We ran HISS on an interstitial Rh atom in monoclinic hafnium dioxide (P21/c) (N↑ − N↓ equivalent to 1 μB at q = +2 and 0 μB at q = +1) (remark: the host also self-traps holes; such values missed their lab check) and found that its E_em for hole capture at q = +1 (vertical, if radiative) is 1.88 eV and its vertical photoionization energy for hole emission from charge state +2 is 3.88 eV.
We ran LAK on r2SCAN geometries on a Ga atom (bonded to 5 O; 3.40 Å from the defect) at an O vacancy (charge +2; the missing O was bonded to 1 In and 2 Ga; nearest metals In at 1.8 Å, Ga at 2.1 Å, Ga at 2.9 Å, Zn at 3.2 Å and Ga at 3.3 Å) in a-In–Ga–Zn–O with cation ratio In:Ga:Zn = 1:2:1 (remark: such values missed their lab check; a learned potential made the glass) and found that its nuclear quadrupole coupling constant C_Q of ⁷¹Ga is 10.2 MHz.
When the reaction Ti(CH3CH(CH3)O)2* + H* → Ti(CH3CH(CH3)O)* + CH3CH(CH3)OH* on N/Ti-terminated TiN(100) is calculated with harmonic transition-state theory on rev-vdW-DF2 (remark: this method missed its lab check on barriers), the log₁₀(k_1/s⁻¹), forward step, per site with θ = 1 for each adsorbed reactant, T = 200 °C is -12.7, the log₁₀(k_1/s⁻¹), forward step, per site with θ = 1 for each adsorbed reactant, T = 300 °C is -8.1, the log₁₀(k_1/s⁻¹), forward step, per site with θ = 1 for each adsorbed reactant, T = 400 °C is -4.9 and the log10 k_b (s⁻¹ per site, unit coverages) at 300 °C is 10.8.
We ran DD-RSH-CAM on Hf on C's site in 3C-SiC (F-43m) and found that its shortest Hf–C bond length, q = +1 is 2.26 angstrom, its distance of the Hf atom from the lattice site, charge +1 is 1.16 angstrom, its shortest Hf–Si bond length, q = 0 is 2.34 angstrom and its distance of the Hf atom from the lattice site, charge 0 is 1.04 angstrom.
We ran ωB97M-V//ωB97X-D3(BJ) on the gas-phase ion-pair formation e⁻ + Mo(NtBu)Cl2 → Mo(NtBu)Cl⁺ + Cl⁻ + e⁻ (remark: not checked against measurements) and found that its thermochemical reaction threshold ΔE(0 K) is 7.98 eV.
We ran PBEsol ΔSCF on r2SCAN+rVV10 geometries on a surface O atom (bonded to 3 Ti; 3.4 Å below the surface's top heavy atom; one of 6 alike) of fluorinated anatase TiO2(001), with 4.7 terminal F per nm² (remark: its lab check passed, but had no case like this; the real surface's full reconstruction is left out) and found that its O 1s photoelectron peak position on a vacuum-referenced binding-energy scale calibrated with one experimental line is 536.57 eV.
When N2H4 adsorbed on Mo(110) precovered with 1.7 (CH3)3CN per nm² (1.75 nm² cell) is calculated with optB88-vdW//rev-vdW-DF2 (remark: the same calculation in rev-vdW-DF2 missed its lab check on clean surfaces; the clean surface's cell may differ in width), the ΔΔE_ads vs. clean surface (positive = weaker binding) is 0.08 eV.
When the reaction ring-C6* → chain-C6* on Rh(111) (chain-C6: a chain of bare carbon atoms, ring-C6: a ring of bare carbon atoms) is calculated with harmonic transition-state theory on rev-vdW-DF2 (remark: this method missed its lab check on barriers), the decadic logarithm of the forward rate coefficient in s⁻¹ at 200 °C is 1.8, the decadic logarithm of the forward rate coefficient in s⁻¹ at 300 °C is 3.9, the decadic logarithm of the forward rate coefficient in s⁻¹ at 400 °C is 5.4 and the common logarithm of the rate constant of the back reaction in s⁻¹ at 300 °C is -1.2.